Relaxed structures from a DFT study of Si on P's site at the P core of the 30° Shockley partial in GaP (F-43m)

They can include metastable forms and reference structures, such as a clean host or a free molecule. Learned potentials proposed many of the starting structures, and made any amorphous part.

The defect in the dipole's cell (Ga288P287Si, charge -1), relaxed in r2SCAN:
576
Lattice="20.6184 -18.908 0.9328 19.5518 18.908 -0.8187 0 0 15.4207" pbc="T T T"
P 12.014 9.044 -0.343
Ga 27.621 9.829 -0.276
P 16.536 5.897 -0.175
Ga 25.44 6.672 -0.197
P 18.74 9.034 -0.156
P 25.411 9.028 -0.201
Ga 14.257 9.822 -0.223
Ga 20.967 9.815 -0.15
P 14.286 12.189 -0.198
P 21.071 2.743 -0.066
Ga 16.604 3.54 -0.113
Ga 23.287 3.53 -0.091
P 23.223 5.888 -0.145
Ga 18.765 6.675 -0.144
P 20.968 12.174 -0.116
Ga 16.528 12.971 -0.125
Ga 23.189 12.959 -0.143
P 23.211 15.314 -0.071
Ga 14.626 0.397 0.05
Ga 21.178 0.385 0.045
P 16.593 15.332 -0.042
Ga 18.835 16.135 -0.016
P 12.474 -0.443 0.138
Ga 25.827 -2.746 0.23
Ga 12.49 -2.807 0.273
P 28.168 -6.668 0.388
Ga 10.317 -6.064 0.444
P 10.348 -3.755 0.447
P 30.426 -3.448 0.388
Ga 30.408 -5.835 0.481
P 8.069 -6.74 0.57
Ga 5.863 -2.793 0.685
Ga 32.694 -2.701 0.826
P 5.914 -0.432 0.824
Ga 3.777 0.432 0.931
P 39.644 -0.406 1.062
Ga 37.442 0.396 1.119
P 4.063 2.781 1.145
P 32.869 -0.355 1.229
Ga 6.354 3.541 1.246
P 6.378 5.919 1.304
Ga 33.164 3.603 1.441
P 33.201 5.952 1.476
Ga 8.636 6.656 1.51
P 9.216 -0.62 1.597
P 11.009 2.707 1.63
P 30.952 2.886 1.608
Ga 28.759 6.729 1.61
P 28.744 9.074 1.63
Ga 10.892 9.861 1.56
Ga 13.221 3.528 1.725
P 13.165 5.894 1.66
P 26.56 5.901 1.723
Ga 15.399 6.678 1.738
P 15.387 9.042 1.718
Ga 24.301 9.812 1.736
P 17.726 2.748 1.841
P 24.406 2.747 1.84
Ga 26.615 3.539 1.776
P 19.885 5.889 1.793
Ga 22.108 6.671 1.783
P 22.08 9.029 1.773
Ga 17.621 9.822 1.769
P 17.637 12.183 1.804
P 24.295 12.167 1.766
Ga 19.868 12.971 1.822
P 28.887 -0.391 1.882
Ga 24.534 0.388 1.937
Ga 19.948 3.531 1.85
P 19.92 15.332 1.903
Ga 22.148 16.135 1.886
P 15.649 -0.398 2.033
P 22.322 -0.403 1.973
Ga 11.292 0.38 1.984
Ga 17.858 0.393 1.991
P 18.01 -16.142 2.121
Ga 20.236 -15.347 2.091
P 20.232 -3.544 2.107
Ga 15.774 -2.756 2.131
Ga 22.456 -2.76 2.11
P 20.299 -12.984 2.165
Ga 15.865 -12.182 2.221
Ga 22.535 -12.202 2.178
P 15.868 -9.826 2.244
P 22.552 -9.836 2.203
Ga 24.789 -9.052 2.248
Ga 18.09 -9.045 2.203
P 18.066 -6.686 2.186
P 24.777 -6.688 2.22
Ga 20.291 -5.903 2.172
P 13.57 -3.56 2.22
P 26.973 -3.535 2.199
Ga 29.205 -2.71 2.239
Ga 30.94 0.627 2.241
Ga 13.611 -5.919 2.261
Ga 27.015 -5.898 2.29
Ga 9.192 -2.892 2.296
P 29.28 -9.864 2.392
Ga 11.419 -9.075 2.37
P 11.404 -6.726 2.396
P 31.534 -6.664 2.442
Ga 6.957 -5.955 2.511
P 6.972 -3.61 2.566
Ga 7.214 0.409 2.622
Ga 33.786 -5.91 2.652
P 33.84 -3.547 2.735
Ga 36.105 -2.776 2.827
P 2.738 -0.406 2.863
Ga 0.542 0.404 2.919
P 36.339 -0.417 3.029
Ga 34.146 0.362 3.126
Si 7.513 2.709 3.151
P 34.248 2.753 3.325
Ga 32.098 6.721 3.424
Ga 9.769 3.433 3.484
Ga 29.886 3.695 3.547
P 9.795 5.839 3.46
P 29.858 6.019 3.538
P 12.022 9.054 3.512
Ga 12.01 6.675 3.561
Ga 14.259 9.834 3.633
Ga 27.633 9.835 3.576
P 14.353 2.746 3.705
P 27.727 2.757 3.697
Ga 16.587 3.529 3.75
P 16.528 5.89 3.682
P 23.23 5.891 3.709
Ga 18.759 6.672 3.713
Ga 25.447 6.682 3.656
P 18.74 9.032 3.699
P 25.417 9.039 3.653
Ga 20.968 9.817 3.705
P 14.281 12.201 3.66
P 20.977 12.177 3.738
Ga 16.522 12.974 3.734
Ga 23.202 12.966 3.71
Ga 27.801 0.373 3.826
P 21.075 2.745 3.786
Ga 23.289 3.531 3.762
P 16.577 15.335 3.824
P 23.249 15.325 3.783
Ga 18.816 16.133 3.844
P 19.002 -0.401 3.91
P 25.604 -0.405 3.904
Ga 14.466 0.396 3.929
Ga 21.208 0.388 3.891
P 21.335 -16.137 4.011
Ga 23.584 -15.352 4.025
Ga 19.112 -2.758 4.025
P 12.225 -0.413 4.033
Ga 16.903 -15.349 4.065
P 16.963 -12.984 4.132
P 23.647 -12.985 4.107
Ga 19.187 -12.197 4.1
P 19.2 -9.833 4.127
Ga 21.43 -9.051 4.127
P 21.411 -6.689 4.108
Ga 16.953 -5.905 4.115
Ga 23.643 -5.908 4.133
P 16.899 -3.548 4.055
P 23.586 -3.548 4.06
Ga 12.435 -2.764 4.134
Ga 25.817 -2.756 4.093
Ga 25.897 -12.208 4.171
P 25.916 -9.834 4.189
Ga 14.759 -9.05 4.183
P 14.738 -6.696 4.173
P 28.171 -6.667 4.243
P 30.441 -3.444 4.239
P 12.547 -9.845 4.266
Ga 28.16 -9.048 4.293
Ga 10.259 -5.899 4.312
Ga 30.412 -5.833 4.333
P 10.22 -3.511 4.321
P 8.061 -6.721 4.425
Ga 5.924 -2.792 4.549
P 6.172 -0.444 4.632
Ga 32.731 -2.733 4.669
Ga 31.009 0.624 4.722
Ga 3.945 0.399 4.76
P 39.581 -0.407 4.933
Ga 37.382 0.399 5.002
P 4.072 2.761 5.023
P 33.06 -0.412 5.073
Ga 6.348 3.521 5.052
P 6.386 5.898 5.18
Ga 33.185 3.608 5.276
P 33.209 5.956 5.332
Ga 8.639 6.652 5.338
P 30.988 2.87 5.424
Ga 10.891 9.861 5.412
P 10.968 2.685 5.511
P 13.154 5.88 5.518
Ga 28.755 6.736 5.489
P 28.742 9.079 5.494
Ga 13.2 3.508 5.609
Ga 26.606 3.543 5.612
P 19.886 5.889 5.646
P 26.555 5.905 5.578
Ga 15.391 6.67 5.595
Ga 22.109 6.669 5.636
P 15.384 9.035 5.57
P 22.079 9.027 5.628
Ga 17.62 9.817 5.624
Ga 24.299 9.807 5.592
P 24.29 12.161 5.627
P 29.065 -0.341 5.727
P 17.731 2.748 5.693
P 24.399 2.747 5.695
Ga 19.952 3.531 5.703
P 17.639 12.179 5.656
Ga 19.87 12.969 5.673
P 19.923 15.33 5.749
Ga 22.15 16.137 5.726
P 15.669 -0.403 5.828
P 22.3 -0.405 5.844
Ga 17.873 0.393 5.811
Ga 24.503 0.387 5.817
Ga 20.224 -15.345 5.947
P 17.995 -16.141 5.98
P 20.294 -12.982 6.021
Ga 22.529 -12.196 6.031
P 18.065 -6.685 6.046
Ga 20.289 -5.904 6.03
P 13.573 -3.565 6.04
P 20.229 -3.545 5.968
Ga 15.777 -2.76 5.97
Ga 22.451 -2.761 5.969
Ga 11.178 0.381 6.042
Ga 15.87 -12.18 6.075
P 15.87 -9.824 6.103
P 22.552 -9.831 6.058
Ga 18.091 -9.044 6.06
Ga 24.791 -9.047 6.103
P 24.784 -6.68 6.075
Ga 13.615 -5.923 6.1
Ga 27.025 -5.886 6.143
P 26.995 -3.518 6.051
Ga 29.234 -2.678 6.088
P 29.28 -9.867 6.245
Ga 11.419 -9.078 6.192
P 11.407 -6.73 6.187
P 31.53 -6.665 6.3
Ga 6.953 -5.974 6.38
Ga 9.155 -2.88 6.37
Ga 33.78 -5.908 6.517
P 6.951 -3.632 6.46
P 33.827 -3.544 6.615
Ga 36.088 -2.765 6.694
P 2.758 -0.402 6.656
Ga 0.558 0.404 6.73
Ga 7.071 0.414 6.672
P 36.269 -0.402 6.926
Ga 34.058 0.42 7.048
P 7.451 2.742 7.031
P 9.152 -0.588 7.055
P 34.234 2.785 7.192
Ga 9.746 3.456 7.341
P 9.763 5.844 7.315
Ga 32.09 6.726 7.277
Ga 29.893 3.591 7.381
P 29.874 5.95 7.384
Ga 12.004 6.662 7.415
P 12.013 9.044 7.366
Ga 27.623 9.828 7.435
P 27.709 2.773 7.541
P 16.535 5.898 7.537
Ga 25.441 6.672 7.514
P 25.412 9.028 7.51
Ga 14.257 9.822 7.487
P 14.285 12.189 7.513
Ga 27.879 0.42 7.619
P 14.384 2.744 7.562
P 21.071 2.743 7.644
Ga 16.603 3.541 7.604
Ga 23.287 3.53 7.619
P 23.223 5.888 7.566
Ga 18.765 6.676 7.568
P 18.74 9.034 7.555
Ga 20.967 9.816 7.56
P 20.97 12.175 7.594
Ga 16.527 12.97 7.585
Ga 23.191 12.961 7.567
P 23.212 15.318 7.64
P 25.665 -0.393 7.73
P 16.591 15.331 7.669
Ga 18.833 16.133 7.695
P 12.471 -0.441 7.848
P 18.964 -0.399 7.772
Ga 14.625 0.398 7.763
Ga 21.178 0.385 7.755
P 21.325 -16.138 7.866
Ga 16.902 -15.345 7.928
Ga 23.566 -15.348 7.869
P 16.883 -3.543 7.912
P 23.595 -3.542 7.912
Ga 19.1 -2.756 7.881
Ga 25.827 -2.747 7.94
P 16.962 -12.981 7.99
P 23.643 -12.983 7.957
Ga 19.186 -12.196 7.957
Ga 25.89 -12.203 8.018
P 19.203 -9.833 7.983
P 25.913 -9.832 8.046
Ga 14.749 -9.048 8.038
Ga 21.432 -9.049 7.982
P 14.723 -6.69 8.03
P 21.416 -6.687 7.963
Ga 16.942 -5.903 7.971
Ga 23.648 -5.902 7.986
Ga 12.492 -2.805 7.985
P 12.528 -9.826 8.12
Ga 28.159 -9.051 8.145
P 28.168 -6.67 8.099
P 30.425 -3.449 8.099
Ga 10.316 -6.056 8.158
Ga 30.407 -5.836 8.191
P 10.345 -3.742 8.16
P 8.071 -6.741 8.282
Ga 5.864 -2.787 8.398
Ga 32.694 -2.702 8.537
P 5.907 -0.412 8.533
Ga 3.759 0.425 8.642
P 39.639 -0.407 8.775
Ga 37.437 0.396 8.831
P 32.868 -0.356 8.939
P 4.055 2.774 8.869
Ga 6.333 3.538 8.938
P 6.381 5.905 9.033
Ga 33.163 3.602 9.15
P 33.2 5.951 9.186
Ga 8.637 6.656 9.209
P 9.212 -0.599 9.32
P 10.986 2.697 9.337
P 30.951 2.885 9.318
Ga 28.76 6.727 9.32
P 28.745 9.072 9.341
Ga 10.891 9.856 9.269
Ga 13.212 3.528 9.445
P 13.16 5.891 9.369
P 26.56 5.901 9.433
Ga 15.398 6.676 9.449
P 15.385 9.039 9.428
Ga 24.302 9.812 9.447
P 24.407 2.747 9.549
Ga 26.616 3.539 9.486
P 19.886 5.889 9.503
Ga 22.109 6.672 9.494
P 22.081 9.03 9.484
Ga 17.62 9.821 9.48
P 17.637 12.182 9.515
P 24.296 12.169 9.476
Ga 19.868 12.97 9.533
P 28.886 -0.392 9.593
Ga 24.534 0.388 9.647
P 17.729 2.747 9.554
Ga 19.95 3.531 9.562
P 19.919 15.331 9.614
Ga 22.147 16.133 9.596
P 15.651 -0.4 9.743
P 22.322 -0.402 9.683
Ga 11.304 0.376 9.702
Ga 17.861 0.392 9.702
P 18.003 -16.143 9.835
Ga 20.225 -15.345 9.805
P 20.232 -3.543 9.816
Ga 15.777 -2.758 9.842
Ga 22.456 -2.759 9.819
P 20.294 -12.983 9.877
Ga 15.864 -12.183 9.931
Ga 22.528 -12.199 9.886
P 22.549 -9.834 9.914
Ga 18.089 -9.045 9.912
P 18.067 -6.686 9.896
P 24.775 -6.685 9.932
Ga 20.29 -5.902 9.881
P 13.573 -3.562 9.928
P 26.972 -3.535 9.909
Ga 29.205 -2.71 9.95
P 15.868 -9.826 9.953
Ga 24.785 -9.048 9.959
Ga 13.613 -5.921 9.97
Ga 27.014 -5.897 10
Ga 9.19 -2.886 10.012
Ga 30.94 0.627 9.951
P 29.277 -9.867 10.103
Ga 11.42 -9.076 10.079
P 11.406 -6.727 10.104
P 31.532 -6.668 10.154
Ga 6.959 -5.959 10.221
P 6.975 -3.608 10.272
Ga 7.211 0.393 10.341
Ga 33.784 -5.913 10.363
P 33.838 -3.55 10.446
Ga 36.103 -2.778 10.538
P 2.733 -0.407 10.576
Ga 0.536 0.404 10.631
P 36.336 -0.419 10.741
Ga 34.144 0.361 10.837
P 7.498 2.71 10.849
P 34.243 2.753 11.037
Ga 32.098 6.719 11.133
Ga 9.779 3.439 11.193
P 9.772 5.832 11.171
P 29.859 6.018 11.249
P 12.013 9.041 11.223
Ga 29.886 3.694 11.258
Ga 12.009 6.659 11.273
Ga 14.255 9.825 11.344
Ga 27.634 9.833 11.286
P 14.352 2.742 11.415
P 27.727 2.757 11.407
P 16.528 5.889 11.393
P 23.231 5.891 11.419
Ga 18.76 6.672 11.424
Ga 25.448 6.682 11.366
P 18.741 9.033 11.409
P 25.418 9.039 11.363
Ga 20.969 9.819 11.415
P 14.277 12.194 11.371
P 20.981 12.181 11.448
Ga 16.52 12.97 11.445
Ga 23.206 12.971 11.421
Ga 27.801 0.373 11.536
P 21.079 2.745 11.496
Ga 16.588 3.529 11.46
Ga 23.291 3.531 11.472
P 16.575 15.332 11.534
P 23.258 15.335 11.492
P 19.005 -0.402 11.62
P 25.604 -0.404 11.614
Ga 14.473 0.391 11.64
Ga 21.21 0.388 11.601
Ga 18.815 16.131 11.555
P 21.329 -16.137 11.724
Ga 23.572 -15.343 11.737
Ga 19.114 -2.759 11.736
P 12.232 -0.419 11.746
Ga 16.898 -15.349 11.777
P 16.96 -12.983 11.843
P 23.64 -12.98 11.818
Ga 19.183 -12.195 11.811
P 19.198 -9.832 11.838
Ga 21.427 -9.048 11.837
P 21.409 -6.687 11.818
Ga 16.954 -5.907 11.825
Ga 23.64 -5.903 11.842
P 16.901 -3.549 11.765
P 23.585 -3.545 11.77
Ga 12.44 -2.771 11.844
Ga 25.816 -2.755 11.803
Ga 25.886 -12.2 11.883
P 25.913 -9.83 11.899
Ga 14.76 -9.052 11.893
P 14.739 -6.698 11.883
P 30.44 -3.445 11.949
P 12.548 -9.847 11.975
Ga 28.159 -9.048 12.004
P 28.17 -6.667 11.953
Ga 10.262 -5.904 12.02
Ga 30.412 -5.835 12.044
P 10.223 -3.515 12.028
P 8.063 -6.723 12.134
Ga 5.938 -2.786 12.248
P 6.189 -0.422 12.346
Ga 32.73 -2.734 12.38
Ga 31.008 0.624 12.433
Ga 3.944 0.399 12.466
P 39.579 -0.408 12.645
Ga 37.379 0.398 12.713
P 4.089 2.762 12.714
P 33.058 -0.413 12.785
Ga 6.354 3.527 12.773
P 6.391 5.899 12.876
Ga 33.184 3.608 12.987
P 33.208 5.956 13.043
P 30.987 2.869 13.136
Ga 8.642 6.656 13.064
Ga 10.892 9.859 13.125
P 10.943 2.672 13.221
P 13.149 5.874 13.23
Ga 28.755 6.736 13.2
P 28.742 9.079 13.204
Ga 13.191 3.503 13.31
Ga 26.607 3.543 13.323
P 26.556 5.905 13.288
Ga 15.39 6.667 13.305
Ga 22.11 6.67 13.346
P 15.382 9.032 13.281
P 22.079 9.027 13.338
Ga 17.619 9.816 13.334
Ga 24.299 9.808 13.302
P 24.29 12.162 13.337
P 29.064 -0.341 13.438
P 17.735 2.747 13.401
P 24.399 2.747 13.406
Ga 19.955 3.531 13.412
P 19.887 5.889 13.356
P 17.639 12.178 13.366
Ga 19.87 12.97 13.383
Ga 22.154 16.139 13.437
P 15.673 -0.406 13.538
Ga 17.876 0.391 13.521
Ga 24.503 0.388 13.528
P 19.926 15.331 13.458
P 22.3 -0.404 13.555
P 17.992 -16.141 13.69
Ga 20.219 -15.343 13.659
P 20.291 -12.98 13.731
Ga 22.524 -12.191 13.745
Ga 20.288 -5.903 13.741
P 20.229 -3.545 13.679
Ga 15.778 -2.763 13.68
Ga 22.451 -2.76 13.68
Ga 15.869 -12.179 13.787
P 15.869 -9.824 13.815
P 22.549 -9.826 13.767
Ga 18.09 -9.043 13.772
Ga 24.786 -9.038 13.811
P 18.065 -6.685 13.758
P 24.782 -6.674 13.783
Ga 13.617 -5.925 13.81
P 13.576 -3.568 13.75
P 26.994 -3.517 13.761
Ga 29.234 -2.678 13.798
Ga 11.174 0.361 13.752
Ga 11.42 -9.081 13.901
P 11.409 -6.735 13.895
Ga 27.024 -5.884 13.854
P 29.279 -9.867 13.956
P 31.53 -6.666 14.01
Ga 6.953 -5.973 14.087
Ga 9.159 -2.893 14.077
Ga 33.78 -5.91 14.228
P 6.951 -3.631 14.164
P 33.826 -3.546 14.325
Ga 36.088 -2.766 14.405
P 2.767 -0.399 14.367
Ga 0.565 0.405 14.437
Ga 7.086 0.413 14.402
P 36.268 -0.402 14.637
P 7.453 2.742 14.712
P 9.16 -0.607 14.76
Ga 34.058 0.42 14.759
P 34.235 2.785 14.903
P 9.764 5.844 15.032
Ga 32.09 6.726 14.988
Ga 9.751 3.455 15.071
Ga 29.893 3.592 15.093
P 29.874 5.95 15.095
Ga 12.005 6.662 15.131
Ga 27.879 0.42 15.33
P 14.386 2.743 15.261
P 27.709 2.773 15.253
P 25.665 -0.393 15.441
P 18.964 -0.399 15.484
P 21.334 -16.137 15.564
Ga 16.902 -15.345 15.639
Ga 23.577 -15.346 15.583
P 16.883 -3.543 15.624
P 23.595 -3.541 15.624
Ga 19.099 -2.756 15.593
P 16.962 -12.981 15.701
P 23.645 -12.981 15.662
Ga 19.186 -12.195 15.67
Ga 25.891 -12.195 15.731
P 19.203 -9.832 15.694
P 25.913 -9.825 15.745
Ga 14.748 -9.048 15.75
Ga 21.432 -9.049 15.695
P 14.723 -6.69 15.742
P 21.416 -6.686 15.674
Ga 16.941 -5.902 15.683
Ga 23.647 -5.902 15.698
P 12.527 -9.825 15.832
Ga 28.159 -9.049 15.859
